compound & space group & functional & result \\
\hline
Ba₂SrCa₃Mg₆ & C2/m, no. 12 & SevenNet-0 (machine-learned potential) & V/N 35.6 Å3/atom \\
ZnCd₃As₄P₄ & P1, no. 1 & PBEsol & compression modulus 51 GPa \\
LaCu2GeSi & I4mm & r2SCAN+SOC & V/N 17.5 Å3/atom \\
ordered W₀.₇₅Mo₀.₂₅Ta₂ & Immm, no. 71 & PBEsol & V/N 16.8 Å3/atom \\